DFT results

KBaMnCl5 (#15)
functional: r2SCAN+U+rVV10
magnetic moment per atom: 0.6 μB per atom